[r²SCAN ΔSCF] amorphous InGaZnO4, Ga atom (neighbours O at 1.81, 1.83, 1.86 and 1.90 Å; nearest metal Zn at 2.93 Å; 3.64 Å from the defect) at interstitial H (charge +1; as a hydroxyl; nearest metals In at 2.6 Å, In at 2.7 Å, Ga at 3.0 Å, Ga at 3.0 Å and Zn at 3.4 Å) (remark: not checked against measurements; a learned potential made the glass; without the cell's charged background, about 0.2 eV higher per unit of positive charge): Ga 2p BE shift vs. mean Ga BE of the defect-free film = -0.06 eV